DFT results

1. monoclinic arsenic triselenide in P2_1/c, no. 14, P_Se, on the 4e site with 2 As neighbours at a mean 2.41 Å: r2SCAN+rVV10 nearest-neighbour P–Se distance, charge state +1 2.29 Å, displacement of P from the lattice site in charge state +1 0.37 Å, nearest-neighbour P–As distance, charge state 0 2.33 Å, displacement of P from the lattice site in charge state 0 0.48 Å, nearest-neighbour P–As distance, charge state -1 2.29 Å, displacement of P from the lattice site in charge state -1 0.40 Å
2. alpha-GeSe in Pnma, interstitial P: r2SCAN+rVV10 (remark: this charge state isn't settled) nearest-neighbour P–Se distance, charge state +3 2.19 Å, nearest-neighbour P–Se distance, charge state +2 2.20 Å, nearest-neighbour P–Se distance, charge state -1 2.18 Å
3. wurtzite CdSe in P63mc, P on Cd's site: r2SCAN+rVV10 nearest-neighbour P–Se distance, charge state +3 2.25 Å, displacement of P from the lattice site in charge state +3 0.02 Å, nearest-neighbour P–Se distance, charge state +1 2.32 Å, displacement of P from the lattice site in charge state +1 1.62 Å